First-principles data

three-coordinated Si dangling-bond site (all three neighbours Si) near the interface of HfO2/SiO2 on a Si(001) substrate, 0.6 Å into the Si from interface 4, the lower (001) face of Si against SiO2, total charge 0, reaction: Si• + H2O → Si-OH + H by HISS + transition-state theory with a kT/h prefactor (remark: one path at one site in one model; the released atom ends up bonded, not free; not checked against measurements) => log10 of the zero-point-corrected forward rate per second (at 125 °C) -1.5, log10 of the zero-point-corrected forward rate per second (at 400 °C) 4.6, log10 of the zero-point-corrected reverse rate per second (at 125 °C) 0.8, log10 of the zero-point-corrected reverse rate per second (at 400 °C) 6.0